DFT results

formula; case; theory; remark; result
amorphous In-Zn oxide (In:Zn = 2:1); "In atom (with a share of the trapped electrons; neighbours O at 2.07, 2.40, 2.41 and 2.46 Å; nearest metal In at 3.00 Å; 1.59 Å from the defect) at an O vacancy (charge 0; the missing O was bonded to 3 In and 1 Zn; nearest metals In at 1.6 Å, In at 2.1 Å, In at 2.4 Å, Zn at 2.7 Å and In at 3.7 Å)"; LAK on r2SCAN geometries; "such values missed their lab check, which had only other elements; a learned potential made the glass; it may ionize in a larger cell"; "quadrupole coupling constant C_Q of ¹¹⁵In -435 MHz; EFG asymmetry parameter η 0.11"
amorphous 4:1:1 indium-gallium-zinc oxide; "In atom (with a share of the trapped electrons; neighbours O at 2.12 and 2.16 Å; H at 1.82 Å; nearest metal In at 2.86 Å; 1.44 Å from the defect) at an O vacancy holding one H (charge -1; as H on metal; the missing O was bonded to 3 In; nearest metals In at 1.4 Å, In at 2.2 Å, In at 2.6 Å, In at 3.6 Å and Ga at 3.8 Å)"; r²SCAN; "such values missed their lab check, which had only other elements; a learned potential made the glass; metals trap two of the electrons, and in HSE06 such forms are almost never as stable as charge +1; includes a lasting rearrangement of the glass"; "quadrupole coupling constant C_Q of ¹¹⁵In -304 MHz; EFG asymmetry parameter η 0.70"
amorphous In-Ga-Zn oxide (In:Ga:Zn = 3:1:1); In atom (bonded to 5 O at 2.01 to 2.21 Å), defect-free, quenched sample 6; r2SCAN with semicore states; "such values missed their lab check, which had only other elements; a learned potential made the glass; the sign means little, as η is near 1"; quadrupole coupling constant C_Q of ¹¹⁵In 271 MHz
amorphous 5:1:6 indium-gallium-zinc oxide; "In atom (bonded to 5 O and 1 H; to 5 O without the defect; 1.90 Å from the defect) at interstitial H (charge -1; as H on metal; nearest metals In at 1.8 Å, In at 1.9 Å, In at 2.8 Å, Ga at 3.1 Å and In at 3.5 Å)"; LAK on r2SCAN geometries; "such values missed their lab check, which had only other elements; a learned potential made the glass; usually not the lowest form at this charge; includes a lasting rearrangement of the glass"; quadrupole coupling constant C_Q of ¹¹⁵In -265 MHz
In-Zn-O in the amorphous phase (In:Zn at. ratio 5:1); "In atom (bonded to 5 O; 3.22 Å from the defect) at interstitial H (charge -1; as a hydroxyl; nearest metals Zn at 2.6 Å, In at 2.6 Å, In at 2.7 Å, In at 2.8 Å and In at 2.8 Å)"; HSE06 on r2SCAN geometries; "such values missed their lab check, which had only other elements; a learned potential made the glass; it may ionize in a larger cell; metals trap two of the electrons, and in HSE06 such forms are almost never as stable as charge +1; includes a lasting rearrangement of the glass; the sign means little, as η is near 1"; quadrupole coupling constant C_Q of ¹¹⁵In 131 MHz
In-Ga-O in the amorphous phase (In:Ga at. ratio 2:1); "In atom (bonded to 6 O; 3.72 Å from the defect) at an O vacancy (charge 0; the missing O was bonded to 2 In and 2 Ga; nearest metals Ga at 1.6 Å, Ga at 1.7 Å, In at 2.6 Å, In at 2.8 Å and Ga at 3.4 Å)"; r²SCAN; "such values missed their lab check, which had only other elements; a learned potential made the glass; includes a lasting rearrangement of the glass"; "quadrupole coupling constant C_Q of ¹¹⁵In 186 MHz; EFG asymmetry parameter η 0.52"
In-Ga-O in the amorphous phase (In:Ga at. ratio 3:1); "In atom (bonded to 6 O; 3.66 Å from the defect) at interstitial H (charge -1; as H on metal; nearest metals In at 1.8 Å, In at 2.0 Å, Ga at 2.9 Å, In at 3.1 Å and In at 3.3 Å)"; r²SCAN; "such values missed their lab check, which had only other elements; a learned potential made the glass; usually not the lowest form at this charge"; "quadrupole coupling constant C_Q of ¹¹⁵In 237 MHz; EFG asymmetry parameter η 0.36"
In-Zn-O in the amorphous phase (In:Zn at. ratio 1:1); "In atom (bonded to 6 O; 2.50 Å from the defect) at an O vacancy with one H 4.1 Å away (charge -1; as H on metal; the missing O was bonded to 2 In and 2 Zn; the metals nearest to the vacant site are Zn at 1.6 Å, In at 1.8 Å, In at 2.5 Å, In at 3.1 Å and Zn at 3.3 Å)"; r²SCAN; "such values missed their lab check, which had only other elements; a learned potential made the glass; metals trap two of the electrons, and in HSE06 such forms are almost never as stable as charge +1"; "quadrupole coupling constant C_Q of ¹¹⁵In 116 MHz; EFG asymmetry parameter η 0.34"
amorphous 2:3:1 indium-gallium-zinc oxide; "In atom (bonded to 5 O and 1 H; to 6 O without the defect; 2.14 Å from the defect) at an O vacancy holding two H (charge 0; as two H on metals; the missing O was bonded to 2 In and 2 Ga; nearest metals Ga at 2.2 Å, In at 2.3 Å, In at 2.4 Å, Ga at 2.5 Å and In at 3.4 Å)"; LAK on r2SCAN geometries; "such values missed their lab check, which had only other elements; a learned potential made the glass"; quadrupole coupling constant C_Q of ¹¹⁵In 158 MHz
a-In2O3; In atom (bonded to 5 O at 2.09 to 2.16 Å), defect-free, quenched sample 7; LAK on r2SCAN geometries; "such values missed their lab check, which had only other elements; a learned potential made the glass"; quadrupole coupling constant C_Q of ¹¹⁵In 282 MHz
amorphous 10:1:1 indium-gallium-zinc oxide; In atom (bonded to 6 O at 2.07 to 2.29 Å), defect-free, quenched sample 6; r2SCAN with semicore states; "such values missed their lab check, which had only other elements; a learned potential made the glass"; quadrupole coupling constant C_Q of ¹¹⁵In -172 MHz
amorphous 2:1:2 indium-gallium-zinc oxide; "In atom (bonded to 4 O; to 5 O without the defect; 2.61 Å from the defect) at interstitial H (charge +1; as a hydroxyl; nearest metals In at 2.6 Å, In at 2.7 Å, Ga at 2.7 Å, In at 2.8 Å and In at 3.0 Å)"; LAK on r2SCAN geometries; "such values missed their lab check, which had only other elements; a learned potential made the glass; the sign means little, as η is near 1"; quadrupole coupling constant C_Q of ¹¹⁵In -179 MHz
amorphous In-Ga oxide (In:Ga = 1:1); "In atom (bonded to 5 O; to 6 O without the defect; 2.63 Å from the defect) at an O vacancy (charge 0; the missing O was bonded to 3 In and 1 Ga; nearest metals Ga at 1.6 Å, In at 2.1 Å, In at 2.6 Å, In at 2.6 Å and Ga at 3.6 Å)"; HSE06 on r2SCAN geometries; "such values missed their lab check, which had only other elements; a learned potential made the glass"; quadrupole coupling constant C_Q of ¹¹⁵In -498 MHz
amorphous In-Ga oxide (In:Ga = 1:5); In atom (bonded to 6 O at 2.08 to 2.28 Å), defect-free, quenched sample 7; LAK on r2SCAN geometries; "such values missed their lab check, which had only other elements; a learned potential made the glass"; quadrupole coupling constant C_Q of ¹¹⁵In 101 MHz
In-Zn-O in the amorphous phase (In:Zn at. ratio 1:2); "In atom (bonded to 6 O; to 5 O without the defect; 2.66 Å from the defect) at interstitial H (charge +1; as a hydroxyl; nearest metals Zn at 2.3 Å, Zn at 2.5 Å, In at 2.7 Å, In at 2.7 Å and In at 2.7 Å)"; LAK on r2SCAN geometries; "such values missed their lab check, which had only other elements; a learned potential made the glass"; quadrupole coupling constant C_Q of ¹¹⁵In 282 MHz
amorphous In-Ga-Zn oxide (In:Ga:Zn = 3:2:1); "In atom (bonded to 6 O; 2.94 Å from the defect) at interstitial H (charge -1; as H on metal; nearest metals Ga at 1.7 Å, Zn at 1.7 Å, Ga at 2.4 Å, In at 2.9 Å and In at 2.9 Å)"; HSE06 on r2SCAN geometries; "such values missed their lab check, which had only other elements; a learned potential made the glass; usually not the lowest form at this charge"; quadrupole coupling constant C_Q of ¹¹⁵In 199 MHz